Simulation summary

## KNa$_{2}$O$_{2}$H in I4mm, No. 107
r2SCAN results
average Bader volume of K: 20.6 Å³
average Bader volume of Na: 8.4 Å³
average Bader volume of O: 20.1 Å³
average Bader volume of H: 1.7 Å³

## ZnRhLaSi$_{2}$ in I$\bar{4}$m2, No. 119
r2SCAN results
average Bader volume of La: 20.6 Å³
average Bader volume of Rh: 20.1 Å³
average Bader volume of Zn: 13.6 Å³
average Bader volume of Si: 17.4 Å³

## Al$_{2}$CoTi in Cmcm, No. 63
r2SCAN results
average Bader volume of Ti: 11.3 Å³
average Bader volume of Co: 25.8 Å³
average Bader volume of Al: 10.0 Å³

## Ca4RuN4 in P-1
r2SCAN results
average Bader volume of Ca: 13.0 Å³
average Bader volume of Ru: 16.7 Å³
average Bader volume of N: 17.0 Å³

## In$_{6}$RhSb$_{2}$ in P$\bar{6}$2m, No. 189
r2SCAN+rVV10 results
average Bader volume of Rh: 21.3 Å³
average Bader volume of In: 22.6 Å³
average Bader volume of Sb: 31.2 Å³

## AuNi$_{2}$Fe in Pmmm, No. 47
r2SCAN results
average Bader volume of Fe: 10.5 Å³
average Bader volume of Ni: 11.4 Å³
average Bader volume of Au: 17.7 Å³

## C$_{10}$H$_{7}$F$_{2}$N$_{3}$O in P$\bar{1}$, No. 2
r2SCAN+rVV10 results
average Bader volume of C: 9.2 Å³
average Bader volume of H: 5.7 Å³
average Bader volume of O: 17.3 Å³
average Bader volume of N: 13.9 Å³
average Bader volume of F: 15.1 Å³

## Fe$_{8}$Ti$_{3}$Si in R3m, No. 160
r2SCAN results
average Bader volume of Ti: 10.6 Å³
average Bader volume of Fe: 13.3 Å³
average Bader volume of Si: 17.1 Å³

## Ca2TaWO6 in R3
r2SCAN+U results
average Bader volume of Ca: 11.9 Å³
average Bader volume of Ta: 8.9 Å³
average Bader volume of W: 12.9 Å³
average Bader volume of O: 13.2 Å³

## C$_{7}$H$_{8}$AuBrN$_{2}$ in P$\bar{1}$, No. 2
r2SCAN+rVV10 results
average Bader volume of N: 10.5 Å³
average Bader volume of H: 5.8 Å³
average Bader volume of Au: 29.7 Å³
average Bader volume of C: 10.6 Å³
average Bader volume of Br: 36.6 Å³

## SrRhPdGe2 in P4/nmm
r2SCAN results
average Bader volume of Sr: 17.7 Å³
average Bader volume of Rh: 20.2 Å³
average Bader volume of Pd: 21.9 Å³
average Bader volume of Ge: 18.2 Å³

## Ir$_{3}$ThB$_{2}$ in P6/mmm, No. 191
r2SCAN results
average Bader volume of Th: 18.7 Å³
average Bader volume of Ir: 16.8 Å³
average Bader volume of B: 7.3 Å³

## GaAl3As4 in P-43m
r2SCAN results
average Bader volume of Ga: 16.6 Å³
average Bader volume of Al: 7.4 Å³
average Bader volume of As: 36.0 Å³

## Ni$_{7}$Cr$_{3}$ in C2/m, No. 12
r2SCAN results
average Bader volume of Cr: 9.9 Å³
average Bader volume of Ni: 11.6 Å³

## Au$_{5}$Mn in P4/mmm, No. 123
r2SCAN results
average Bader volume of Mn: 10.9 Å³
average Bader volume of Au: 18.5 Å³

## Ga$_{4}$Rh$_{2}$RuSr in R$\bar{3}$m, No. 166
r2SCAN results
average Bader volume of Sr: 20.1 Å³
average Bader volume of Ru: 16.1 Å³
average Bader volume of Rh: 21.4 Å³
average Bader volume of Ga: 15.7 Å³

## U2W3Si4 in P21/c
r2SCAN results
average Bader volume of U: 19.2 Å³
average Bader volume of W: 16.9 Å³
average Bader volume of Si: 15.5 Å³

## ordered Mg$_{0.25}$Zn$_{0.75}$ in R$\bar{3}$m, No. 166
r2SCAN results
average Bader volume of Mg: 6.8 Å³
average Bader volume of Zn: 18.9 Å³

## ordered LiInTe$_{1.5}$Se$_{0.5}$ in C2, No. 5
r2SCAN+rVV10 results
average Bader volume of Li: 4.0 Å³
average Bader volume of In: 23.6 Å³
average Bader volume of Te: 49.9 Å³
average Bader volume of Se: 41.9 Å³

## MoW$_{6}$Zr in P4/mmm, No. 123
r2SCAN results
average Bader volume of Zr: 12.4 Å³
average Bader volume of W: 17.3 Å³
average Bader volume of Mo: 15.0 Å³

## UCuNaTe$_{3}$ in Cmcm, No. 63
r2SCAN+rVV10 results
average Bader volume of Na: 10.7 Å³
average Bader volume of Cu: 16.0 Å³
average Bader volume of U: 22.2 Å³
average Bader volume of Te: 41.8 Å³

## gamma-TeO2 in P212121
r2SCAN results
average Bader volume of Te: 17.7 Å³
average Bader volume of O: 14.9 Å³

## Pd$_{3}$LaP$_{2}$ in C2/m, No. 12
r2SCAN results
average Bader volume of La: 20.2 Å³
average Bader volume of Pd: 16.7 Å³
average Bader volume of P: 16.8 Å³

## Cu$_{3}$IrSc$_{4}$ in R$\bar{3}$m, No. 166
r2SCAN results
average Bader volume of Sc: 11.0 Å³
average Bader volume of Ir: 28.5 Å³
average Bader volume of Cu: 20.8 Å³

## SnGa$_{3}$Pt$_{2}$Sc$_{2}$ in Cm, No. 8
r2SCAN results
average Bader volume of Sc: 11.7 Å³
average Bader volume of Pt: 24.6 Å³
average Bader volume of Ga: 15.9 Å³
average Bader volume of Sn: 22.1 Å³

## Au$_{12}$Pd$_{5}$La$_{2}$ in R$\bar{3}$m, No. 166
r2SCAN results
average Bader volume of La: 21.5 Å³
average Bader volume of Pd: 16.2 Å³
average Bader volume of Au: 19.8 Å³

## InRu$_{6}$Ti$_{5}$ in Immm, No. 71
r2SCAN results
average Bader volume of Ti: 9.2 Å³
average Bader volume of Ru: 19.3 Å³
average Bader volume of In: 14.9 Å³

## K2HfSnTe4 in P2/m
r2SCAN+rVV10 results
average Bader volume of K: 22.5 Å³
average Bader volume of Hf: 15.8 Å³
average Bader volume of Sn: 24.7 Å³
average Bader volume of Te: 46.0 Å³

## Bi$_{2}$AuBa$_{2}$ in C2/m, No. 12
r2SCAN+rVV10 results
average Bader volume of Ba: 29.9 Å³
average Bader volume of Au: 32.2 Å³
average Bader volume of Bi: 44.0 Å³

## Pd$_{2}$V$_{3}$Ti$_{3}$ in R32, No. 155
r2SCAN results
average Bader volume of Ti: 11.3 Å³
average Bader volume of V: 13.7 Å³
average Bader volume of Pd: 22.7 Å³

## MnPuGe in P6$_{3}$/mmc, No. 194
r2SCAN results
average Bader volume of Pu: 20.9 Å³
average Bader volume of Mn: 15.1 Å³
average Bader volume of Ge: 22.6 Å³

## RhLaPN in P4/nmm, No. 129
r2SCAN results
average Bader volume of La: 20.0 Å³
average Bader volume of Rh: 16.0 Å³
average Bader volume of P: 11.8 Å³
average Bader volume of N: 15.4 Å³